PET-MAD-S 1.6 (machine-learned potential) predicts that ordered Zr₀.₅Ti₀.₅N (P4/mmm, #123) has an elastic stiffness coefficient c44 of 109.6 GPa, a Poisson's ratio from the Hill-averaged bulk and shear moduli of 0.252, a polycrystalline longitudinal sound velocity of 8.265 km s⁻¹, an aggregate shear-wave velocity VS of 4.759 km s⁻¹ and a θD^el of 707.6 K.